DFT results

[rev-vdW-DF2] α-cristobalite SiO₂(101) surface with 4.9 single silanol groups per nm², band of the O-H stretch of hydrogen-bonded OH bonded to Si (one mode per cell) at the reacting site after the step O-HfCl3* + tBuOH → O-HfCl2(OtBu)* + HCl (earlier: HfCl4 binds at O-H and loses Cl as HCl), simulation cell of 1.6 nm² (remark: not checked against measurements; the product may have lower forms): IR intensity per cell with the field normal to the surface = 240 km/mol
[PBEsol] β-Si₃N₄(0001) (OH: 6.0 nm⁻², NH: 6.0 nm⁻²), band of the bend of NH bonded to two Si (mixed with the antisymmetric Si-N stretch of NH bonded to two Si; one mode per cell) at the reacting site after the step O-H* + Hf(NMe2)4 → O-Hf(NMe2)3* + HNMe2, simulation cell of 1.5 nm² (remark: not checked against measurements; the product may have lower forms; rough, from few k-points): IR intensity per cell summed over both in-plane directions = 320 km/mol
[PBEsol] aminated monoclinic HfO₂(001) with 3.8 bridging NH₂ and 3.8 bridging OH per square nanometre, band of the bend of OH bonded to two Hf (the higher in wavenumber of 2 such; 3 modes per cell) at the reacting site before the step N-H* + MoO2Cl2 → N-MoO2Cl* + HCl, simulation cell of 1.1 nm² (remark: not checked against measurements; rough, from few k-points): IR intensity per cell summed over both in-plane directions = 430 km/mol
[PBEsol] hydroxylated hexagonal La₂O₃(0001) at a coverage of 10.0 OH per nm², band of the bend of OH bonded to three La (the 2nd highest in wavenumber of 3 such; one mode per cell) at the reacting site before the step O-HfCl3* + H2O → O-HfCl2(OH)* + HCl (earlier: HfCl4 binds at O-H and loses Cl as HCl), simulation cell of 1.2 nm² (remark: not checked against measurements; one of several forms of this termination; less sure, as it couples to atoms that were held): IR intensity per cell with the field normal to the surface = 24 km/mol
[PBEsol] Si(110) surface with all other sites capped by H, band of the symmetric C-H stretch of CH3 bonded to Si (one mode per cell) at the reacting site after the step SiH3CH3(g) → SiH2CH3* + H* (at two bonded surface atoms (bare Si and bare Si)), simulation cell of 1.3 nm² (remark: not checked against measurements; the product may have lower forms): IR intensity per cell with the field normal to the surface = 1.0 km/mol
[PBEsol] Ru(0001) surface with a (2×2) overlayer of O in hcp hollows at 0.25 ML coverage, band of the antisymmetric C-H stretch of CH3 bonded to O (2 modes per cell) at the reacting site after the step MeOH → OMe* + H* (MeOH dissociates at a bond to H), simulation cell of 1.0 nm² (remark: not checked against measurements; the product may have lower forms): IR intensity per cell with the field normal to the surface = 0.1 km/mol
[r2SCAN+rVV10] amorphous InGaZnO4 with 6.9 OH per nm², band of the bend of OH bonded to two Zn (mixed with the bend of OH bonded to Ga; the higher in wavenumber of 2 such; one mode per cell) at the reacting site before the step O-H* + O-SiH2(NHtBu)* → (O)2SiH2* + tBuNH2 (earlier: SiH2(NHtBu)2 binds at O-H and loses NHtBu as tBuNH2), 1.2 nm² cell (remark: not checked against measurements; one small patch, and a learned potential made the glass): IR intensity per cell with the field normal to the surface = 1.1 km/mol
[rev-vdW-DF2] bare Mo(110) surface, band of the wag of CH2 bonded to C and three Mo (one mode per cell) at the reacting site before the step Et* + H* → C2H6 (earlier: C2H6 dissociates at a bond to H), simulation cell of 1.1 nm² (remark: not checked against measurements): IR intensity per cell with the field normal to the surface = 1.7 km/mol